With a mean-field microkinetic model on r²SCAN+rVV10//rev-vdW-DF2 (worse than guessing on published processes), we obtain for the Ti(C6H6)2/Si3H8 thermal ALD process for TiSi2 on Si-terminated C49 TiSi2(021) (a < c < b setting) (doses: 10 Pa for 2 s then 100 Pa for 10 s, with 5 s purges) (remark: this model missed its lab check; growth from the precursor alone may be false; the model has no sink for the precursor's carbon, so any that stays limits growth; no growth of TiSi2, with solid SiC favoured; that may be false, as this functional puts deposition too far uphill; the lack of growth may be false, as a ligand can't leave in the model) a net Si deposition per ALD cycle at 100 °C of 0.00 atoms/nm², a net Ti deposition per ALD cycle at 100 °C of 0.00 atoms/nm², a net Si deposition per ALD cycle at 200 °C of 0.00 atoms/nm², a net Ti deposition per ALD cycle at 200 °C of 0.00 atoms/nm², a net Si deposition per ALD cycle at 300 °C of 0.00 atoms/nm² and a net Ti deposition per ALD cycle at 300 °C of 0.00 atoms/nm².